Simulation summary

| Crystal | Space group | Case | Functional | Remark | CBM effective mass [mₑ] |
|---|---|---|---|---|---|
| Al8PAs5Sb2 | R3m | +0.5% biaxial strain in the (11-20) plane | r2SCAN | doubtful | 0.35 |
| Pb3Be3S2Se4 | Cm | -0.75% uniaxial strain along [010] | PBEsol+D3(BJ) | - | 0.59 |